amorphous MoO3 slab model of molybdenum native oxide with 4.1 OH/nm² compared to an amorphous SiO2 slab with 4.1 OH/nm², initial uptake of HfCl4 after the inhibitor 3-hexyne (100 Pa; a layer with a one-molecule gap in each cell wherever it stays), precursor pressure at the surface 10 Pa / transition-state theory on HSE06-D3(BJ)//r2SCAN+rVV10 (no better than guessing on published processes) (remark: r2SCAN+rVV10 missed its lab check on sticking probabilities; first steps on ideal surfaces, not a film's selectivity; one patch of a glass that a learned potential made; the slab has a lower form; this approach missed its lab check on selectivity; uptake on oxidised Mo is rough) / log10 of the uptake rate on oxidised Mo over that on SiO2 (150 °C) -0.2 / log10 of the uptake rate on oxidised Mo over that on SiO2 (250 °C) -0.4 / log10 of the uptake rate on oxidised Mo over that on SiO2 (350 °C) -0.7